First-principles data

1. Lu2N (P-3m1, trigonal), using the Y2N cell parameters: MS-B86bl density of states within about 0.2 eV of the Fermi energy 0.942 states/eV per atom, Fermi velocity averaged over the Fermi surface 2.957 10⁵ m/s
2. AgCu4In (F-43m): r²SCAN density of states within about 0.2 eV of the Fermi energy 0.360 states/eV per atom, orientationally averaged unscreened plasma frequency 7.097 eV, product of resistivity and electron mean free path, averaged over directions 9.195 10⁻¹⁶ Ω m²
3. CuZnHgBO4 (I-4, tetragonal): r²SCAN computed E_gap 0.0 eV
4. Be3HgS2Se2 (Fmm2, orthorhombic): r²SCAN mass density 5.113 g/cm3, mean nearest-neighbor separation 2.215 Å, lattice constant a 7.482 Å, b lattice parameter 7.509 Å, c lattice constant 10.40 Å, average nearest-neighbor distance around Be (CN = 4) 2.206 Å
5. ordered Hg0.25Zn0.75Se0.5Te0.5 (P3m1, trigonal), -1.5% uniaxial strain parallel to [11-20]: N12 (remark: without LO-TO splitting) maximum zone-center phonon frequency (no LO-TO splitting) 218 1/cm
6. In2Al5P4As3 (R3m, rhombohedral): r²SCAN+SOC volume per atom 23 Å³/atom
7. BaRhIrSn2 (I-4m2, tetragonal): LDA density of states within about 0.2 eV of the Fermi energy 0.408 states/eV per atom
8. CaCuGa2Si (Imm2, orthorhombic): AM05 density of states within about 0.2 eV of the Fermi energy 0.199 states/eV per atom
9. Ge2HfN4 (R3m, rhombohedral): PBEsol enthalpy of formation -0.5 eV atom⁻¹
10. LuTe (P4/nmm, tetragonal): PBEsol in-plane ρλ product 14.92 10⁻¹⁶ Ω m², c-axis resistivity scaling figure of merit (ρ_0λ) 28.78 10⁻¹⁶ Ω m²
11. SnGe5Se5Te (P3m1), at 0.5 GPa: HSE06 relative volume variation -1.480 %
12. Ag2BiGaO4 (P-3m1, trigonal): HSE06 m_e* 0.40 m₀